Simulation summary

Formula  Symmetry  Case  Theory  Remark  Result
a-InGaZnO4 (cooling rate 270 K/ps)  -  O atom (bonded to 2 In and 1 Zn; 2.28 Å from the defect) at an O vacancy holding one H (charge +1; as H on metal; the missing O was bonded to 1 In and 3 Zn; nearest metals Zn at 1.9 Å, Zn at 2.3 Å, In at 2.6 Å, Zn at 2.9 Å and Ga at 3.2 Å)  r²SCAN  such values missed their lab check; a learned potential made the glass; includes a lasting rearrangement of the glass  C_Q (e²qQ/h) of ¹⁷O 5.75 MHz; asymmetry parameter η of the electric field gradient tensor 0.37
a-HfO2 with a surface OH coverage of 6.7 per nm²  -  tetrakis(ethylmethylamido)hafnium adsorbed on a full inhibitor layer of butanethiol (bound by BuSH + OH* → C4H9S* + H2O; 3.3 per nm²), less one molecule per cell,, 1.19 nm² cell, gas at 10 Pa  transition-state theory on r2SCAN+rVV10  not checked against measurements; one patch of a glass that a learned potential made; with estimated vibrations  log10(θ) at adsorption-desorption equilibrium for the intact molecule, 250 °C, reactions ignored -6.5
hexagonal gallium nitride  -  interstitial Ag diffusion, path: the lowest for long-range travel within one plane, charge +1  r²SCAN  a rival form or path lies close; not checked against measurements  migration volume (positive if pressure raises the barrier) 0.2 Å³; rate of change of the diffusion barrier with equibiaxial tensile strain in the (001) plane -57 meV/%; lower limit over orientations of the slope of hopping barrier versus tensile strain, uniaxial loading along [100] -25 meV/%; largest (most positive) strain coefficient of the migration energy among orientations, under uniaxial tension along [100] -8 meV/%
gaseous HfPhCl3  -  name: trichloro(phenyl)hafnium  ωB97M-V//ωB97X-D3(BJ)  not checked against measurements  IE_v 9.41 eV; adiabatic ionization energy 8.99 eV; EA (vertical) 0.69 eV; AEA 0.98 eV; vertical detachment energy of the anion 1.83 eV
clean Ru(0001)  -  bis(ethylcyclopentadienyl)ruthenium adsorbed on a full inhibitor layer of ethanol (bound by EtOH → C2H5O* + ½ H2; 5.7 per nm²), 1.57 nm² cell  transition-state theory on r2SCAN+rVV10  not checked against measurements; with estimated vibrations  Arrhenius activation energy Ea,des for desorption of the intact molecule, T = 250 °C 0.54 eV; log10(ν_des / s⁻¹) for desorption of the intact molecule at 250 °C 18.2; log10(k_des/s⁻¹) for molecular desorption at 150 °C 11.8; log10(k_des/s⁻¹) for molecular desorption at 250 °C 13.0
c-Si (Fd-3m) at a substitutional Ga doping level of 9.2×10²⁰ cm⁻³ (atomic fraction 1.85%)  -  periodic array of neutral dopants, at the undoped r2SCAN lattice, no spin-orbit coupling  HSE06 on r2SCAN geometries  not checked against measurements  impurity potential seen by holes 0.38 eV from EV at a crystal momentum transfer of 0.67 Å⁻¹ (rms matrix element × V_cell) 47 eV Å³
zinc-blende indium arsenide  No. 216  Ba-on-In substitution, in the growth that favours it most, with chemical potentials relative to the elements of -2.63 eV for Ba and -0.55 eV for In  r2SCAN+rVV10 with HSE06 band edges  not converged with the cell's size; not checked against measurements  formation energy (charge +1, Fermi level at VBM) 2.34 eV; formation energy (charge 0, Fermi level at VBM) 2.55 eV; formation energy (charge -1, Fermi level at VBM) 3.47 eV; defect formation energy at mid-gap 2.55 eV
HfZrO4  Pc  vacancy of O, polar orthorhombic phase, Hf and Zr in alternate (001) planes, charge -1, spin 1/2, on the O site with 2 Hf and 2 Zr at a mean 2.19 Å, about C1 symmetry, nucleus: O with 2 Hf at 2.11 to 2.23 Å and 2 Zr at 2.15 to 2.25 Å, 2.15 Å from the atom with the most spin  r2SCAN on HSE06 geometries  -  ¹⁷O NQCC -1.51 MHz; site spin magnetisation (Voronoi-cell integration) 0.033 electrons
Rh adatom on Ir(111)  -  -  RPBE  the same calculation in r2SCAN+rVV10 missed its lab check on barriers  lowest hopping diffusion barrier 0.220 eV
amorphous In-Zn-O with In:Zn = 1:3  -  O atom (bonded to 2 In and 2 Zn; 3.81 Å from the defect) at an O vacancy (charge +2; the missing O was bonded to 2 In and 2 Zn; nearest metals Zn at 1.8 Å, Zn at 2.4 Å, In at 2.6 Å, Zn at 2.6 Å and In at 2.7 Å)  r²SCAN  such values missed their lab check; a learned potential made the glass  C_Q (e²qQ/h) of ¹⁷O 2.27 MHz; asymmetry parameter η of the electric field gradient tensor 0.41
the gas-phase ion-pair formation e⁻ + SiF(OH)3 → Si(OH)3⁺ + F⁻ + e⁻  -  -  ωB97M-V//ωB97X-D3(BJ)  not checked against measurements  0 K thermochemical limit for the reaction 10.32 eV
amorphous multicomponent oxide with In, Ga and Zn cations in a mole ratio of 2:1:1  -  O atom (neighbours Ga at 1.88 Å (which has 5 O), Zn at 1.95 Å (5 O), In at 2.06 Å (5 O)), defect-free, quenched sample 2, 1 eV broadening, energy scale calibrated to ZnO's measured peak  LAK with a full core hole on r2SCAN geometries  not checked against measurements; a learned potential made the glass  oxygen K-edge photoabsorption cross section at peak 1 of 3 0.96 Mb; O K-edge absorption cross section at the 2nd of 3 peaks 0.58 Mb; oxygen K-edge X-ray absorption cross section at peak 3 of 3 0.67 Mb